{"compound": "Pt2AuZn6", "space_group": "C2/m", "method": "SG4", "remark": "doubtful: it includes the strain energy of another functional's geometry", "E_f [eV atom⁻¹]": -0.34}
{"compound": "Ti2NbPd8", "space_group": "C2/m", "method": "DFT-r2SCAN", "DOS within ~0.4 eV of EF [states/eV per atom]": 0.547}
{"compound": "ZrIr2Zn", "space_group": "Fm-3m, cubic", "system": "(110) surface plane, 6.6 Å film", "method": "HSE12+SOC", "remark": "doubtful: it includes the strain energy of another functional's geometry", "surface formation energy [J/m2]": 2.39}
{"compound": "CsNaHgTe2", "space_group": "I-4m2, tetragonal", "system": "(100) surface plane, 11.9 Å film", "method": "MGGAC", "calculated band gap [eV]": 1.26}